Computed values

Formula  Space group  Case  observed  Method  Remark  Result
Rb₃Sb₇  R3  -  -  r2SCAN+rVV10  -  calculated least direct gap 1.31 eV
RbBa₂Cr₂F₁₁  I4/mmm  -  -  r2SCAN+U+rVV10  -  volume 16 Å³/atom
MgGa2Te2Br2  P3m1  -  -  hybrid DFT (HSE06)  -  calculated band gap 2.2 eV
Ni2ZrSn  Fm-3m  -  -  DFT (r2SCAN)  -  net moment 0.0 μB/atom
La₄Fe₃O₁₂  R3̄  -  -  DFT (r2SCAN)  -  largest atomic moment 3.44 μB; magnetisation 0.00 T; size of the spin polarisation at Fermi level 0.0 %; lead of parallel spins over the best other order -3 meV per magnetic atom
PbCu₂O₂  C2/c  -  -  DFT (r2SCAN)  -  density 8.09 g/cm³; energy above competing phases 11 meV/atom; cohesive energy 4.05 eV/atom
Cu₂MoSe₄  P4̄2m  -  -  r2SCAN+rVV10  -  energy of formation -0.4 eV/atom
Sr2MgBi2  Cmc21  -  -  r2SCAN+rVV10  -  energy of formation -1.0 eV/atom
CsYCdTe3  R3m  compare: structure  -  RPBE  -  volume in RPBE 40.96 Å³ per atom; formation energy in RPBE -1.077 eV per atom
Hf₂SnO₆  P2₁/c  -  -  r2SCANh  -  net moment 0.0 μB/atom
NaCrS₂  R3m  -  -  DFT (r2SCAN)  -  energy of formation -1.2 eV/atom
MnNi2Be  P4/mmm  -  -  DFT (r2SCAN)  -  density 7.35 g/cm³; cohesive energy 4.45 eV/atom; states at Fermi level 0.266 per eV per atom
Zr2Mn3Ni  R-3m  -  -  DFT (r2SCAN)  -  energy of formation -0.2 eV/atom
Pt₂Ga  Pnma  -  -  DFT (PBE)  -  net moment 0.0 μB/atom
Li₄BeN₂  Immm  -  -  DFT (r2SCAN)  -  shear modulus 26 GPa; Young's modulus 66 GPa
PtRh₂O₄  R3̄m  -  -  r2SCAN+rVV10  -  volume 11 Å³/atom
Cr₂TaWO₈  P2  -  -  DFT (PBEsol)  -  density 7.88 g/cm³; states at Fermi level 0.24 per eV per atom
ordered CsI₀.₅Br₂.₅  P2₁/m  -  -  r2SCAN+rVV10  -  net moment 0.0 μB/atom
La₂Rh₃B₂  Cmcm  no spin  -  DFT (r2SCAN)  -  volume 17 Å³/atom
NaYHf₂O₆  Imm2  -  -  DFT (r2SCAN)  -  volume 13 Å³/atom
cubic Rb₂Se  -  -  -  G0W0 with the Bethe-Salpeter equation (from r2SCAN)  estimated for the indirect exciton, with the direct one at 3.44 eV  calculated optical gap by G0W0 and the Bethe-Salpeter equation 3.13 eV
LaSeI  R3̄m  -  -  r2SCAN+D3  -  density 5.07 g/cm³; energy above competing phases 28 meV/atom
AgCrSe2  P63mc  -  -  DFT (r2SCAN)  -  density 6.22 g/cm³; energy above competing phases 17 meV/atom; cohesive energy 3.42 eV/atom
SrNi3O6  Cm  -  -  r2SCAN+rVV10  -  largest atomic moment 1.57 μB; magnetisation 0.00 T; lead of parallel spins over the best other order -6 meV per magnetic atom
Cr2MnP  I-42m  -  -  DFT (PBE)  -  energy of formation -0.3 eV/atom
KBa2CuO4  I4/mmm  -  -  DFT (r2SCAN)  -  energy to give off O2 3.09 eV per molecule; mass that the first step gives off as O2 3.6 %
La₂O₂Se  P2₁/m  -  -  DFT (PBE)  -  energy of formation -3.1 eV/atom
Li₂Co₂(SO₄)₃  I4̄  -  -  r2SCAN+U  -  volume 13 Å³/atom
CaAu₄Zn₂  I4/mmm  -  -  DFT (r2SCAN)  -  energy of formation -0.5 eV/atom
SrLaFe₂O₆  C2  -  -  DFT (r2SCAN)  -  largest atomic moment 3.45 μB; magnetisation 0.00 T; size of the spin polarisation at Fermi level 0.0 %; lead of parallel spins over the best other order -30 meV per magnetic atom
β′-AuZn  -  -  formation enthalpy = -46.1 kJ/mol (298 K)  DFT (r2SCAN)  -  energy of formation -0.2 eV/atom
HgS2O7  P21  -  -  hybrid DFT (HSE06)  -  calculated band gap 4.5 eV